1. m-zirconium dioxide, yttrium-nitrogen pair (Y_Zr–N_O), charge -1, spin 1/2, on the O site with 4 Zr at a mean 2.21 Å, about C1 symmetry, nucleus: O with 4 Zr at 2.14 to 2.34 Å, 2.62 Å from the atom with the most spin: HSE06 hybrid DFT (remark: this charge is never the stable one) p-projected spin magnetization within the atom's PAW sphere 0.025 electrons
2. alpha-quartz silicon dioxide, sodium-hafnium pair (Naᵢ–Hf_Si), charge 0, spin 1/2, about C1 symmetry, nucleus: O with 1 Si at 1.59 Å, 1 Hf at 2.03 Å and 1 Na at 2.25 Å, 2.03 Å from the atom with the most spin: HSE06 hybrid DFT (remark: this charge is never the stable one) p-projected spin magnetization within the atom's PAW sphere 0.011 electrons
3. monoclinic HfO2 (P21/c), N on O's site next to Nb on Hf's site, charge +1, spin 1/2, on the O site with 3 Hf at a mean 2.08 Å, about C1 symmetry, nucleus: O with 3 Hf at 2.02 to 2.16 Å, 2.8 Å from the atom with the most spin: HSE06 hybrid DFT (remark: this charge is never the stable one) p-projected spin magnetization within the atom's PAW sphere 0.024 electrons
4. alpha-aluminum oxide (R-3c), ruthenium in an interstitial position (Ruᵢ), charge -1, spin 1/2, about C1 symmetry, nucleus: O with 3 Al at 1.80 to 1.97 Å, 2.77 Å from the atom with the most spin: HSE06 hybrid DFT (remark: this charge is never the stable one) p-projected spin magnetization within the atom's PAW sphere 0.036 electrons
5. w-aluminum nitride, vacancy-sulfur pair (V_Al–S_N), charge +1, spin 3/2, about Cs symmetry, nucleus: N with 3 Al at 1.88 to 1.90 Å, with the most spin, mean of 3 alike: HSE06 hybrid DFT (remark: the ground state is unsure) p-projected spin magnetization within the atom's PAW sphere 0.516 electrons
6. wurtzite gallium(III) nitride (P6₃mc), gallium-cadmium pair (Gaᵢ–Cd_Ga), charge +1, spin 1/2, about Cs symmetry, nucleus: N with 4 Ga at 1.94 to 1.97 Å, 2.79 Å from the atom with the most spin: HSE06 hybrid DFT (remark: this charge is never the stable one) p-projected spin magnetization within the atom's PAW sphere 0.038 electrons